Computed values

[HSE06 hybrid DFT] N6 Sc1 Y2 Zr3 [C2/m], (010) face, 9.8 Å slab: average DOS within approximately ±0.2 eV of the Fermi level = 0.368 states/eV per atom
[N12] Ni2In-type FeNiGe, (11-20) face, 8.0 Å slab (remark: not the ground state): average DOS within approximately ±0.2 eV of the Fermi level = 1.141 states/eV per atom, near-E_F spin polarization = -57.44 %, largest on-site spin moment = 2.430 Bohr magnetons
[DFT-LDA] Fe1 Si2 Zr2 [P4/mbm], (100) face, 12.3 Å slab: average DOS within approximately ±0.2 eV of the Fermi level = 0.695 states/eV per atom
[BEEF-vdW] YTe2, (100) film, about 11 Å thick (remark: doubtful): average DOS within approximately ±0.2 eV of the Fermi level = 0.402 states/eV per atom
[DFT (PBEsol)] F2 Ru1 Y2 [I4/mmm]: average DOS within approximately ±0.2 eV of the Fermi level = 0.216 states/eV per atom
[mBEEF] Ge1 O1 Sc1 [P4/nmm]: average DOS within approximately ±0.2 eV of the Fermi level = 0.191 states/eV per atom
[HSE06 hybrid DFT] CsCl-type CaPd [Pm-3m], (110) face, 7.4 Å slab (remark: doubtful): average DOS within approximately ±0.2 eV of the Fermi level = 0.342 states/eV per atom
[r2SCAN+SOC] Al1 Pt6 Y2 [C2/m], (001) face, 12.0 Å slab: average DOS within approximately ±0.2 eV of the Fermi level = 0.441 states/eV per atom
[HSE12s] Ag1 In1 Ti1 [P63/mmc], (11-20) face, 4.6 Å slab: average DOS within approximately ±0.2 eV of the Fermi level = 0.715 states/eV per atom
[HSE06 hybrid DFT] O5 Sc6 [C2/m], (010) face, 14.1 Å slab: average DOS within approximately ±0.2 eV of the Fermi level = 0.414 states/eV per atom
[r2SCAN meta-GGA] Ce1 Cu2 Si2, (100) film, approximately 8 Å thick, with Y on the outermost Ce sites: average DOS within approximately ±0.2 eV of the Fermi level = 0.736 states/eV per atom
[DFT (PBEsol)] Co3 Pt1 Rh1, (11-20) film, film thickness ~8 Å: average DOS within approximately ±0.2 eV of the Fermi level = 1.270 states/eV per atom, near-E_F spin polarization = -32.40 %, largest on-site spin moment = 1.979 Bohr magnetons
[r2SCAN meta-GGA] Ag1 Cu9 [Pmmm], (110) face, 8.3 Å slab (remark: doubtful): average DOS within approximately ±0.2 eV of the Fermi level = 0.363 states/eV per atom
[HSE06 hybrid DFT] SrPt2CuSi2 [P-3m1], (10-10) surface, 10.8 Å film (remark: doubtful): average DOS within approximately ±0.2 eV of the Fermi level = 0.281 states/eV per atom
[r2SCAN meta-GGA] ScHf4Rh5 [P4/mmm], (110) surface, 9.2 Å film: average DOS within approximately ±0.2 eV of the Fermi level = 0.533 states/eV per atom
[r2SCAN+rVV10] Ag1 Ni2 Zr2 [P4/mbm], (101) face, 8.9 Å slab: average DOS within approximately ±0.2 eV of the Fermi level = 0.827 states/eV per atom
[r2SCAN+SOC] As1 Bi2 Te1 [R-3m], (10-10) face, 7.8 Å slab (remark: doubtful): average DOS within approximately ±0.2 eV of the Fermi level = 0.527 states/eV per atom
[DFT (PBEsol)] CaZn3Ge2 [C2/m], (100) surface, 14.4 Å film: average DOS within approximately ±0.2 eV of the Fermi level = 0.331 states/eV per atom
[r2SCAN meta-GGA] Co2 Ni3 Pt1 [Amm2], (010) face, 3.9 Å slab: average DOS within approximately ±0.2 eV of the Fermi level = 0.888 states/eV per atom, near-E_F spin polarization = -64.59 %, largest on-site spin moment = 2.207 Bohr magnetons
[r2SCAN meta-GGA] Nb2WS4Se2 [Cm]: average DOS within approximately ±0.2 eV of the Fermi level = 0.617 states/eV per atom
[r2SCAN+SOC] La2GaAl2Ge [P-6m2], (11-20) surface, 8.6 Å film: average DOS within approximately ±0.2 eV of the Fermi level = 0.683 states/eV per atom
[HSE06 hybrid DFT] Cu1 Ni5 [P4/mmm]: average DOS within approximately ±0.2 eV of the Fermi level = 0.413 states/eV per atom, near-E_F spin polarization = -48.38 %, largest on-site spin moment = 1.012 Bohr magnetons
[r2SCAN meta-GGA] Nb2 Pd1 [I4/mcm], (101) face, 7.9 Å slab: average DOS within approximately ±0.2 eV of the Fermi level = 1.010 states/eV per atom
[HSE06 hybrid DFT] Al1 Cu1 Zn2 [Pmmn]: average DOS within approximately ±0.2 eV of the Fermi level = 0.164 states/eV per atom
[r2SCAN meta-GGA] Ge1 Ni3 Ta2 [P63/mmc], (10-10) face, 8.4 Å slab: average DOS within approximately ±0.2 eV of the Fermi level = 1.352 states/eV per atom
[HISS] Au1 Ta1, (101) film, approximately 12 Å thick, {111} in cubic notation, with niobium replacing the outermost tantalum: average DOS within approximately ±0.2 eV of the Fermi level = 0.524 states/eV per atom
[HSE06 hybrid DFT] Cr1 Ge1 Ta1, (10-10) film, with a thickness of about 12 Å, orientation given in the ordered crystal's own axes: average DOS within approximately ±0.2 eV of the Fermi level = 0.301 states/eV per atom, near-E_F spin polarization = -34.34 %, largest on-site spin moment = 3.010 Bohr magnetons
[r2SCAN+D3(BJ)-ATM+SOC] Mo1 Nb1 Ti1 [P3m1], (11-20) face, 6.7 Å slab: average DOS within approximately ±0.2 eV of the Fermi level = 1.274 states/eV per atom
[r2SCAN meta-GGA] W5Ag2 [C2/m], (110) surface, 8.7 Å film: average DOS within approximately ±0.2 eV of the Fermi level = 0.678 states/eV per atom
[DFT-LDA] Fe1 Mo1 V2 [Fm-3m], (110) face, 8.3 Å slab: average DOS within approximately ±0.2 eV of the Fermi level = 0.992 states/eV per atom
[r2SCAN meta-GGA] Cr3 Pd2 [I4/mmm], (110) face, 5.9 Å slab (remark: doubtful): average DOS within approximately ±0.2 eV of the Fermi level = 0.883 states/eV per atom, near-E_F spin polarization = 44.56 %, largest on-site spin moment = 3.401 Bohr magnetons
[N12] Ru2 Ta3 W1, (101) film, film thickness ~9 Å, {310}-oriented with respect to the parent cubic axes: average DOS within approximately ±0.2 eV of the Fermi level = 0.878 states/eV per atom